According to PET-OMat-S (machine-learned potential), the neutral V_Sb defect (site 2 of 5) in Al6Sb5As (#6) (24-atom cell, μi = μi(pure element)) has a defect formation enthalpy ΔHf of 3.27 eV.